Simulation summary

With r2SCAN, we obtain for a MgAl2SiN4(101) slab (P21) (remark: on (101), C nearest to Al, H to N) a r2SCAN activation energy for dissociation of adsorbed CH4 of 0.46 eV, a r2SCAN CH4(g) dissociative chemisorption barrier of 0.19 eV and an energy of the CH4 dissociation transition state with the r2SCAN functional of 0.19 eV. With r2SCAN, we obtain for a RbNa2As(011) slab (Pmmn) (remark: on (011), C next to Na and Rb, H to As, Na and Rb) a r2SCAN activation energy for dissociation of adsorbed CH4 of 1.39 eV, a r2SCAN CH4(g) dissociative chemisorption barrier of 1.3 eV and an energy of the CH4 dissociation transition state with the r2SCAN functional of 1.30 eV. Calculations on an Ir3Pt19Cu2Si12(113) slab (P-42m) with r2SCAN (remark: on the Ir3Pt7Cu2 side of (113), next to Ir) yield a r2SCAN activation energy for dissociation of adsorbed CH4 of 0.48 eV, a r2SCAN CH4(g) dissociative chemisorption barrier of 0.35 eV, a r²SCAN co-adsorption energy of adjacent CH4 fragments of -0.05 eV and an energy of the CH4 dissociation transition state with the r2SCAN functional of 0.35 eV. Calculations on an Y2RuIr(001) slab (Pmma) with r2SCAN (remark: on the first side of (001), C next to Y, H to Ir and Y) yield a r2SCAN activation energy for dissociation of adsorbed CH4 of 0.78 eV, a r2SCAN CH4(g) dissociative chemisorption barrier of 0.64 eV and an energy of the CH4 dissociation transition state with the r2SCAN functional of 0.64 eV. With r2SCAN, we obtain for a LiThCu4(110) slab (Cmmm) (remark: on the ThCu side of (110), C next to Th, H to Cu and Th) a r2SCAN activation energy for dissociation of adsorbed CH4 of 0.70 eV, a r2SCAN CH4(g) dissociative chemisorption barrier of 0.51 eV and an energy of the CH4 dissociation transition state with the r2SCAN functional of 0.51 eV. With r2SCAN, we obtain for a KW5ReAsTe7(001) slab (P1) (remark: on the K side of (001), next to Re) a r2SCAN activation energy for dissociation of adsorbed CH4 of 0.83 eV, a r2SCAN CH4(g) dissociative chemisorption barrier of 0.71 eV and an energy of the CH4 dissociation transition state with the r2SCAN functional of 0.71 eV.